Simulation summary

When a freestanding sheet of In5GaTe6 is calculated with PBEsol, the theoretical energy gap is 1.64 eV.
When high-temperature BaGeO3 is calculated with LDA (remark: doubtful: it includes the strain energy of another functional's geometry), the enthalpy of formation is -2.57 eV per atom.
We ran PET-OMat-S (machine-learned potential) on a (0 0 1)-oriented surface of orthorhombic MoCoSi (space group Pnma, orthorhombic) (10.4 Å film) and found that its surface formation energy is 2.88 J/m².
When a (1 0 0)-oriented surface of tetragonal AuTlSe2 (space group I-4m2, tetragonal) (9.2 Å film) is calculated with r2SCAN, the average nearest-neighbour interatomic distance is 2.646 Å, the film thickness t from the outermost nuclear positions is 9.227 Å and the min. internuclear distance is 2.342 Å.
When orthorhombic HfIr3Co3As4 (space group Amm2, orthorhombic) is calculated with SevenNet-l3i5 (machine-learned potential), the V/N is 14.5 Å³ per atom.
When the (11-20) surface of Ga3PAs2 (space group P3m1) (7.9 Å film) is calculated with PBEsol, the average nearest-neighbour interatomic distance is 2.384 Å, the film thickness t from the outermost nuclear positions is 6.567 Å and the min. internuclear distance is 2.321 Å.
We ran PBEsol on the (100) surface of TaMoN (space group P4/nmm) (4.6 Å film) and found that its average DOS within approximately ±0.2 eV of the Fermi level is 0.715 states/eV per atom.
When a neutral Al-on-Sb antisite (next to 1 Al and 3 In) in InAlSb2 (space group P3m1) (36-atom cell, from the pure elements) is calculated with r2SCAN (remark: doubtful), the defect formation energy is 1.88 eV.
When a (11-20)-oriented surface of rhombohedral PbSnTe3 (space group R3m, rhombohedral) (8.7 Å film) is calculated with optB88-vdW (remark: doubtful: it includes the strain energy of another functional's geometry), the surface formation energy is 0.34 J/m².
We ran PBEsol on Na_{Li} in monoclinic LiGeTaO5 (space group C2/c, monoclinic) (1 in 4) and found that its lattice parameter along the a axis is 7.565 Å, its b lattice parameter is 8.295 Å, its c is 7.510 Å, its avg. dopant–NN distance (3 neighbors) is 2.222 Å and its change in cell volume per atom is 2.199 %.
When a (0 1 0)-oriented surface of orthorhombic TiTaW2 (space group Cmm2, orthorhombic) (6.8 Å film) is calculated with PBE (remark: doubtful: it includes the strain energy of another functional's geometry), the surface formation energy is 2.66 J/m².
We ran PBE on Ge_{Al} (site 2 of 5) in trigonal WCrAl10 (space group P312, trigonal) (1 in 30) and found that its substitution energy is 0.78 eV.
We ran vdW-DF-C09 on Ti_{Zr} in tetragonal SiZrO4 (space group I-4m2, tetragonal) (under -3.6% of biaxial strain in the (001) plane (on the ordered crystal's own axes), 1 in 5) (remark: doubtful: it includes the strain energy of another functional's geometry) and found that its substitution energy is 0.07 eV.
We ran HSEsol on NbVSn2O8 (space group Immm) and found that its theoretical energy gap is 1.96 eV.
We ran PBEsol on a (11-20)-oriented surface of trigonal GaAlNAs (space group P3m1, trigonal) (7.1 Å film) and found that its average nearest-neighbour interatomic distance is 2.003 Å, its film thickness t from the outermost nuclear positions is 6.643 Å and its min. internuclear distance is 1.811 Å.
We ran PBE on a (0001)-oriented surface of A-type Sc2O3 (11.1 Å film) and found that its ionization potential is 7.06 eV.